the (10$\bar{1}$2) SnZr$_4$B$_2$N$_2$ surface [P$\bar{6}$m2, No. 187] was studied in r2SCAN, where its surface energy σ equals 1.8 J/m^2.

Within r2SCAN, the (0001) surface of Sc5Ta3B4C6 [P3m1] is found to have a surface energy σ of 2.7 J/m^2.